At the PET-OMat-S (machine-learned potential) level, Co2NiPt2CuAl6 [Pmm2] shows an incompressibility of 161 GPa.
According to SevenNet-0 (machine-learned potential), ordered Ca3Sn0.5Ge0.5O [Fm-3m] has an incompressibility of 55 GPa.
At the DFT (PBE) level, MoFePtNi [P4mm] shows an incompressibility of 216 GPa.
At the DFT (PBE) level, ordered Ta0.25Nb0.75 [Fm-3m] shows an incompressibility of 177 GPa.